First-principles data

## gaseous WCp(NO), name: (cyclopentadienyl)(nitrosyl)tungsten
ωB97M-V//ωB97X-D3(BJ) results
remark: a ground state's spin is unsure; spin-contaminated
spin multiplicity of the lowest electronic state: 3

## gaseous Ru(triaz)3, triaz: 1,3-diisopropyltriazenido
ωB97M-V//PBE0-D3(BJ) results
ground-state spin multiplicity, M = 2S + 1: 2

## gaseous Bi(OH), name: hydroxobismuth
ωB97M-V//ωB97X-D3(BJ) results
spin multiplicity of the lowest electronic state: 3

## gaseous Y(NH2), name: amidoyttrium
ωB97M-V//ωB97X-D3(BJ) results
spin multiplicity of the lowest electronic state: 1